Computed values

the reaction (CH3)3CNH2* → CH3C(CH2)(CH3)NH2* + H* on Ru(0001) precovered with 1.9 chd per nm², 1.59 nm² cell, chd: 1,3-cyclohexadiene by rev-vdW-DF2 (remark: this method missed its lab check on clean surfaces' barriers; the clean surface's cell may differ in width) → coverage-induced shift of the transition-state energy from its clean-surface value, both relative to the gas phase 0.39 eV